compound; symmetry; system; functional; lowest zone-center optical phonon frequency (negative if imaginary) [1/cm]
HfMoN2; P-6m2; on the lattice of HfNbN2; PET-OMAD-S (machine-learned potential); 102.5